DFT results

Within r2SCAN+rVV10, MgAl2TeSeS2 (R3m) is found to have a magnetization M of 0.00 μB/atom. Al3AsS3 (C2221) was studied in r2SCAN+rVV10, where its magnetization M equals 0.00 μB/atom. Within r2SCAN+rVV10, LiYS2 (Pmmn) is found to have a magnetization M of 0.00 μB/atom. Mg20Sb13 (P-3) was studied in r2SCAN+rVV10, where its magnetization M equals 0.00 μB/atom. Within r²SCAN, Ti4CuC3 (P63/mmc) (remark: the magnetic order is undecided) is found to have a magnetization M of 0.06 μB/atom. Within r2SCAN+rVV10, NaAgMgSiO4 (Pc) is found to have a magnetization M of 0.00 μB/atom. Within r²SCAN, Ni3Pd13 (Amm2) is found to have a magnetization M of 0.46 μB/atom. WSb2O6 (P1) was studied in r2SCANh, where its magnetization M equals 0.00 μB/atom. Within r²SCAN, PdTi4Te8 (P-3m1) is found to have a magnetization M of 0.24 μB/atom. Within r2SCAN+rVV10, PbCdTeO6 (P-31c) is found to have a magnetization M of 0.00 μB/atom. Within HSE, SrFeO4 (I41/amd) is found to have a magnetization M of 0.00 μB/atom. Within r2SCAN+rVV10, GeSi8C9 (I-4m2) is found to have a magnetization M of 0.00 μB/atom.